Calculated properties

TASK run on an O vacancy near the interface of amorphous SiO2 on monolayer MoS2, 4.1 Å into the amorphous SiO2 from interface 1, at a site bonded to 2 Si (remark: one site in one model; shallow levels aren't counted) finished: thermodynamically stable charge state over the entire 1L-MoS2 band gap = 0.00 e
G0W0@ωB97X-D3(BJ)//ωB97X-D3(BJ) run on gaseous PH(NEt2)2, name: bis(diethylamino)phosphine (remark: not checked against measurements) finished: binding energy of occupied level 19, counted from the highest, with levels of like energy grouped = 20.4 eV, binding energy of occupied level 20, counted from the highest, with levels of like energy grouped = 20.9 eV, binding energy of occupied level 21, counted from the highest, with levels of like energy grouped = 23.0 eV, binding energy of occupied level 22, counted from the highest, with levels of like energy grouped = 23.4 eV, binding energy of occupied level 23, counted from the highest, with levels of like energy grouped = 24.3 eV, binding energy of occupied level 24, counted from the highest, with levels of like energy grouped = 27.8 eV
RPBE//rev-vdW-DF2 run on H2 adsorbate on Rh(211) with an existing adlayer of 2.2 C5H4Me per nm², slab area 1.78 × 10⁻¹⁴ cm² per cell (remark: the same calculation in rev-vdW-DF2 missed its lab check on clean surfaces; an adsorbed state may be short-lived; it may split as it lands) finished: adsorption energy (negative values indicate binding) = -0.11 eV
HSE06 ΔSCF run on amorphous ZrO2 film on amorphous Al2O3, Zr atom (bonded to 6 O at 2.00 to 2.64 Å and 1 Al at 2.89 Å; 1.8 Å from the defect's centre; 0.3 Å into the amorphous ZrO2 from the interface) at an O vacancy (charge 0; 0.5 Å into the amorphous Al2O3 from the interface) in a stack (remark: atoms' shifts narrowly missed their lab check; one small model of the interface) finished: Zr 3d core-electron binding energy shift (ΔCEBE), zeroed at the interior average of the amorphous ZrO2 film without the defect = -0.47 eV
rev-vdW-DF2//r2SCAN+rVV10 run on H-covered GaN(0001), reaction SiH2Cl2(g) + H* → SiH2Cl* + HCl(g) (exchange with a surface group; the molecule's Cl atom bonds to the surface group's H atom, and the rest of the molecule stays on the surface) at a surface Ga atom, H on three top atoms in four, 1.05 nm² cell (remark: not checked against measurements) finished: adsorption energy before reaction, E(adsorbed) − E(separated) = -0.60 eV, reaction energy ΔE, separated reactants → separated products = 0.67 eV, energy of the adsorbed products relative to the separated reactants, before desorption = -0.10 eV, energy cost of desorbing the gaseous product from the surface = 0.77 eV
PBEsol ΔSCF on r2SCAN+rVV10 geometries run on hydroxylated (0001) slab of hexagonal La2O3 (OH coverage: 10.0 nm⁻²), O atom (in C2H3O2; bonded to C, and to La of the surface; accepting an H bond from O; one of 2 alike) of reacted acetic acid (split into C2H3O2 (on La) and H (on O)), areal coverage of 0.83 per square nanometer (remark: not checked against measurements; one of several forms of this termination; the surface is metastable, as it has a lower form; other products may be lower; a little less sure, as it converged slowly) finished: O 1s binding energy shift relative to O bonded to C in gas-phase AcOH = -2.83 eV
optB88-vdW//rev-vdW-DF2 run on the reaction (CH3)3CNH2* → CH3C(CH2)(CH3)NH2* + H* on Ru(0001) precovered with 2.9 CH2CHCH2 per nm², 1.02 nm² cell (remark: the same calculation in rev-vdW-DF2 missed its lab check on clean surfaces' barriers) finished: reaction barrier measured from the adsorbed reactant = 0.85 eV, coverage-induced shift of the transition-state energy from its clean-surface value, both relative to the gas phase = 0.59 eV
r2SCAN meta-GGA run on additional N atom in a-W4N, in one cell, at the highest saddle of the easiest endless path, with nearby atoms W 1.97, W 1.98, W 2.11, W 2.12 Å away (remark: a learned potential made the glass) finished: Bader charge on N = -1.44 e, est. partial vol. of N = 8.1 Å3, max. host atom displacement (W moves most) = 0.52 Å